Task: estimate the SevenNet-l3i5 (machine-learned potential) result for orthorhombic BaPbZr2O6 (Amm2).
Answer: enthalpy of formation -2.82 eV atom⁻¹

Q: What does DFT-r2SCAN give for a sheet of GaSe (-2% biaxial strain in its plane)?
A: The energy difference ΔE with respect to the unstrained lattice is 7.932 meV atom⁻¹ and the mean in-plane 2D stress (positive = tensile) is -2.207 N/m.

Q: What does HSE06@PBE give for monoclinic Mo4S7Se (Pm) (-4.5% biaxial strain in the (001) plane)?
A: The calculated band gap Eg is 1.39 eV.

Task: estimate the DFT-r2SCAN result for tetragonal hafnium zirconate (P-4m2) (+2% uniaxial strain along [100]).
Answer: calculated direct gap Eg,dir 4.767 eV